formula, space group, case, method, surface energy [J m-2]
La-Pd-Cd compound LaPd2Cd3, No. 191, (11-20) surface, r²SCAN, 0.90